Calculated properties

Q: What does HSE06 give for BeCaTe<sub>2</sub> [I-42d]?
A: The crystallographic density D<sub>x</sub> is 4.388 g/cm³, the mean distance to the closest neighbouring atom is 2.612 Å, the lattice parameter a is 7.060 Å, the lattice constant c is 9.239 Å and the avg. NN distance at the Ca site (4 neighbors) is 3.121 Å.

Q: What does r2SCAN+D3(BJ) give for C<sub>10</sub>H<sub>12</sub>N<sub>2</sub>O<sub>8</sub>S<sub>2</sub> [P-1]?
A: The distance from hydrogen to the furthest atom in its first coordination sphere is 1.081 Å.

Q: What does PBEsol give for N<sub>2</sub>NbTa<sub>3</sub>Zr<sub>2</sub> [P4mm]?
A: The DOS near E<sub>F</sub> (about ±0.2 eV) is 0.619 states/eV per atom.

Task: estimate the HSE06 result for CrO<sub>6</sub>Pb<sub>2</sub>W [Fm-3m].
Answer: calculated energy gap 0.00 eV

Q: What does PET-OMat-S (machine-learned potential) give for Ga<sub>2</sub>MnPdRh<sub>2</sub>Ti<sub>2</sub> [P-4m2]?
A: The mean atomic volume is 14.1 Å^3/atom.

Task: estimate the r²SCAN result for Pb4Sn3Se2Te5 [R3m] (-2.25% biaxial strain in the (0001) plane).
Answer: mean atomic volume 31.7 Å^3/atom

Q: What does r²SCAN give for F<sub>6</sub>SrZn<sub>2</sub> [C2/m]?
A: The CBM effective mass is 0.55 m_0.

Q: What does LDA give for AsGa<sub>6</sub>Sb<sub>5</sub> [Pmm2]?
A: The mean atomic volume is 27.3 Å^3/atom.